Simulation summary

Compound; Case; Functional; Remark; Gibbs energy of activation at 80 °C taken as the largest increase from the reactants or any preceding minimum [kJ/mol]; log10 of the Eyring rate constant per bond (s⁻¹) at 80 °C and 1 M etchant
rupture of the Ti–N bond of TiF3-NHTi(OH)3 (a molecular model of the oxidised surface of titanium nitride) by the OH⁻ anion in water; reactants plus 3 explicit H2O, etchant conc. 1 M, hydrolysis route; ωB97M-V/SMD//B3LYP-D4; "this method missed its lab check; the change with temperature is unreliable; rough, as its top isn't a saddle; the metal has fewer neighbors than in many solids, so may react far more easily than its film; the metal may hold too few waters; ωB97M-V's barriers on metals are below measured ones; forms with a further bridge, which can be much lower, were left out"; 26.7; 8.9